compound  space group  system  theory  density of states within about 0.4 eV of the Fermi level [states/eV per atom]
Nb2Rh3Ni3  Pmmm  neutral Ni-on-Rh antisite (site 1 of 3), 32-atom cell  rev-vdW-DF2  0.581